First-principles data

According to PBEsol+U, PbNi2Sn2O7 (lead nickel tin oxide) (I4/mmm) (remark: not the ground state) has a largest local magnetic moment (spin contribution) of 1.806 μ_B.
At the TM level, rhombohedral BFO shows a largest local magnetic moment (spin contribution) of 3.764 μ_B. In experiments on it, the ordered moment is 3.8 μB (for Fe, approximate).
At the PBEsol level, CrMo intermetallic (Fd-3m) (constrained to the VMo lattice) shows a largest local magnetic moment (spin contribution) of 0.000 μ_B.
At the HSE06+SOC level, InMnGaF6 (indium manganese gallium fluoride) (P312) shows a largest local magnetic moment (spin contribution) of 4.649 μ_B and a largest magnitude of the atomic orbital moment μL of 0.000 μ_B.